Computed values

When AgAl2Au2Y (space group P-3m1) is calculated with r2SCAN, the unscreened Drude ħω_p is 5.77 eV, the lowest principal unscreened plasma frequency is 4.72 eV, the lowest plasmon frequency is 12.66 eV, the plasmonic quality factor −ε1/ε2 at 633 nm is 0.77, the absorptance averaged over the solar spectrum in the opaque limit is 33 % and the fraction of daylight transmitted by a 10-nm-thick film is 37 %.